formula  space group  system  method  remark  theoretical electronic band gap [eV]
PtRhNiAl3  #139  -  DFT (PBEsol)  -  0.00
Hg5BeS3Se3  #156  -  HSE06 hybrid DFT  -  0.23
LiHTe  Pmc21  +2.25% biaxial strain in the (100) plane  HSE06@PBE  -  2.75
In3Al3P4As2  #156  biaxially strained by +1% in the (0001) plane  DD-r²SCANH  -  1.93
C8H8BrNO2  #4  -  DFT-LDA  -  2.33
ordered Si0.5Sn0.5  #164  +1% uniaxial deformation along [11-20]  GLLB-SC  doubtful  0.45
Cr3Te4  R-3  on the lattice of Cr3Se4  DFT (PBEsol)  -  0.00
Cr4SnS8  #216  ↑↑↓↓ spin order  WC  -  0.00
RuN3O3Br  #186  -  HSE06+D3  -  2.15
Nb4W2Mo3  P-3m1  -  WC  -  0.00
Mg2Zn3S5  Imm2  +1% uniaxial strain along [010], other dimensions held  GLLB-SC  -  4.22
Zr3Pt2Si4  #12  -  revTPSS  -  0.00